With anisotropic Eliashberg theory in PBEsol, we obtain for Ti2CP [P6_3/mmc, no. 194] a superconducting transition temperature from anisotropic Eliashberg theory of 8.9 K. With r²SCAN+rVV10, we obtain for TlMo3S3 [P6_3/m, no. 176] a density of 6.80 g/cc, a decomposition energy (negative if stable) of -25 meV per atom and an E_coh of 4.90 eV per atom. Calculations on K2MgRuH6 [P-3m1] with rev-vdW-DF2 yield a theoretical bandgap energy of 2.1 eV. With r²SCAN+rVV10, we obtain for LiSbS2 [C2/c] a highest hole effective mass in any crystal direction of 0.61 m₀, a splitting between the top two valence bands at the VBM of 1.07 eV, a minimum interband spacing to the next-higher band over near-edge electron states of 0.00 eV, a smallest energy separation to the next band among states near the valence band maximum of 0.99 eV and a largest effective mass of either carrier type along any direction of 1.95 m₀. Calculations on Ca3Rh4Ge4 [I-43m, no. 217] with DFT (r2SCAN) yield a net transport spin polarization along the majority-spin direction of 0.0 %. With r²SCAN+rVV10, we obtain for Tl2Se2Br [I4/mmm, no. 139] an energy width ΔE of the transparent range above the lowest plasmon resonance of 0.00 eV, a hyperbolic window width ΔE of 2.09 eV, a chroma of 41, a L* of 80, an a* value of 0.00 and a color coordinate b* of 41. With r²SCAN+rVV10, we obtain for Pr4Pt16B3 [Pmm2, no. 25] (remark: 4f moments left out) a net spin moment of 0.0 Bohr magnetons per atom. Calculations on LiLu(CN2)2 [C2/m, no. 12] with DFT (r2SCAN) yield a density of 4.41 g/cc and a decomposition energy (negative if stable) of 5 meV per atom. Calculations on LiCu2P2 [I4/mmm, no. 139] with r²SCAN+rVV10, from the Fermi surface yield a direction-averaged plasma frequency of 4.92 eV. Calculations on lithium metathiogermanate [Cmc2_1, no. 36] with DFT (LDA) yield a TDDFT absorption depth at 30.4 nm of 194.3 nm, a TDDFT absorption depth at 58.4 nm of 27.2 nm, a reflectivity at 30.4 nm (TDDFT) of 0.13 %, a reflectivity at 58.4 nm (TDDFT) of 5.3 % and a 1/e absorption depth at 30.4 nm normalised to that at 58.4 nm of 7.1. Experimentally, NaN3 (R-3m) has a density of 1.85 g/cm³ (298 K). Calculations on monoclinic sodium azide with hybrid DFT (HSE06) yield a theoretical smallest valence-to-conduction band separation at the same k-point of 5.83 eV, a density of 1.82 g/cc and a decomposition energy (negative if stable) of -4 meV per atom. Calculations on Na2BeI4 [Fddd, no. 70] with r²SCAN+rVV10 yield a density of 3.74 g/cc, a decomposition energy (negative if stable) of 52 meV per atom and an E_coh of 2.78 eV per atom.